First-principles data

Crystal  Case  Theory  Remark  Result
Si0.5Ge0.5/Si(110) interface containing O interstitials  at a coverage of 1.19 × 10¹⁴ atoms cm⁻²  r²SCAN  the alloy is an ordered stand-in  E_seg (from bulk Si) -0.19 eV; energy to transfer the dopant from the Si0.5Ge0.5 interior to the interface 0.02 eV; impurity energy in bulk Si0.5Ge0.5 relative to bulk silicon -0.21 eV; change in the band offsets of Si0.5Ge0.5 relative to Si 0.00 eV
I-42d CuInS2(110) on F-43m CuBr(110)  -  r2SCAN+rVV10 with dielectric-dependent hybrid r2SCAN band edges  not checked against measurements  VBO (CuInS2 − CuBr) 0.34 eV; CBO (CuInS2 − CuBr) -1.18 eV
V2Ga5 on GaAs(001)  -  r2SCAN with HSE06 band edges  this method failed its lab check  φ_Bn 0.68 eV; φ_Bp 0.54 eV
R-3c AlF3(10-14) on Fm-3m Al(110)  -  r2SCAN+rVV10  an idealized interface; this method failed its lab check  inverse interface capacitance (electronic and ionic response) -0.7 m²/F; excess equivalent oxide thickness Δt_eq with ions relaxed in the field -0.2 Å
Ba0.5Sr0.5TiO3/La0.5Bi0.5GaO3, coherently strained to (001)-oriented SrTiO3  -  a dielectric-dependent hybrid + spin-orbit coupling  this method failed a lab check: barrier for electrons  CBO (La0.5Bi0.5GaO3 − Ba0.5Sr0.5TiO3) 1.333 eV
F-43m ZnSe(100) on Cmcm AgCuS(010)  -  r2SCAN+rVV10 with HSE06 band edges  -  VBO (ZnSe − AgCuS) -1.57 eV; CBO (ZnSe − AgCuS) -0.36 eV
Pm-3m BaMoO3(111) on P3_121 AlAsO4(0001)  -  r2SCAN+rVV10  -  shortest film–substrate distance 2.15 Å; interface dipole barrier -0.26 eV
RuAl(110)–ZrO2(−111) (baddeleyite structure) interface  -  r2SCAN+rVV10  this method failed a lab check: a work of adhesion's change between two substrates  interface separation energy 1.53 J m⁻²; W_adh (upper limit 2 × metal surface energy) 1.53 J m⁻²; contact angle 116 deg
Cmcm NbB(010)/R-3m RbLuS2(0001) interface  -  r2SCAN+rVV10 with HSE06 band edges  this method failed a lab check: a barrier's change between two metals on one substrate  φ_Bn 2.98 eV; φ_Bp 0.25 eV
GaAs0.875P0.125/AlAs0.875P0.125 on AlAs0.875P0.125(001)  -  HSE06 + spin-orbit coupling  -  CBO (AlAs0.875P0.125 − GaAs0.875P0.125) -0.039 eV; VBO (GaAs0.875P0.125 − AlAs0.875P0.125) 0.602 eV; theoretical bandgap of GaAs0.875P0.125 1.427 eV; theoretical bandgap of AlAs0.875P0.125 1.990 eV
crystalline Be in contact with Al2O3, with 4.5 O/nm² at the interface  -  r2SCAN with HSE06 band edges  a learned potential made the glass; doubtful  φ_Bp 4.502 eV
Au3Ru in contact with HfO2  -  r²SCAN  a learned potential made the glass; this method failed a lab check: effective work function on HfO₂  effective work function (EWF) 4.793 eV
K0.5Ag0.5NbO3/KNbO3, coherently strained to (001)-oriented SrTiO3  -  a dielectric-dependent hybrid + spin-orbit coupling  this method failed a lab check: barrier for electrons  CBO (KNbO3 − K0.5Ag0.5NbO3) -0.120 eV
In0.5Al0.375Ga0.125As0.4375Sb0.5625/InAs on GaSb(001)  -  HSE06 + spin-orbit coupling  -  CBO (InAs − In0.5Al0.375Ga0.125As0.4375Sb0.5625) -0.768 eV; VBO (In0.5Al0.375Ga0.125As0.4375Sb0.5625 − InAs) 0.222 eV; theoretical bandgap of In0.5Al0.375Ga0.125As0.4375Sb0.5625 0.808 eV; theoretical bandgap of InAs 0.263 eV
CoRu in contact with HfO2  -  r²SCAN  a learned potential made the glass  Φ_m of the separated electrode 4.473 eV; work of separation with slabs frozen at the interface geometry 1.965 J m⁻²
Fm-3m Co2FeAl(110) on I-42d ZnSnP2(110)  -  r2SCAN+rVV10  this method failed a lab check: work of separation  work of separation per unit area 2.62 J m⁻²
GaP/Si(001) interface containing O interstitials  at a coverage of 0.84 × 10¹⁴ atoms cm⁻²  r²SCAN  -  E_seg (from bulk Si) -0.10 eV; energy to transfer the dopant from the GaP interior to the interface -1.58 eV; change in the band offsets of GaP relative to Si 0.01 eV
Pnma ThSe2(001) on P6_3/mmc SrCuAs(11-20)  -  r2SCAN+rVV10  -  work of separation per unit area 1.40 J m⁻²; shortest film–substrate distance 2.44 Å; interface dipole barrier 1.69 eV
TiSb2 on Ge(001)  -  r2SCAN with HSE06 band edges  this method failed its lab check  φ_Bn 0.68 eV; φ_Bp -0.02 eV
crystalline Ta3Ru in contact with HfO2, with 7 O/nm² at the interface  -  r²SCAN  a learned potential made the glass  Φ_m of the separated electrode 4.822 eV; work of separation with slabs frozen at the interface geometry 2.795 J m⁻²
La_Si substitutional defect at the Si(110)-SiO2 interface, abrupt-interface model  at a coverage of 1.59 × 10¹⁴ atoms cm⁻²  r²SCAN  an idealized interface; this method failed its lab check  E_seg (from bulk Si) -2.99 eV
Zr2Cu on a diamond(001) substrate  -  r2SCAN with HSE06 band edges  this method failed its lab check  φ_Bn 4.00 eV; φ_Bp 1.30 eV
P-6m2 WN(0001)/Cm B4C(010) interface  -  r2SCAN+rVV10 with HSE06 band edges  this method failed a lab check: a barrier's change between two metals on one substrate  φ_Bn 2.20 eV; φ_Bp 1.59 eV
Zr on an InGaP2(110) substrate  -  r²SCAN  -  γ_int -2.04 J m⁻²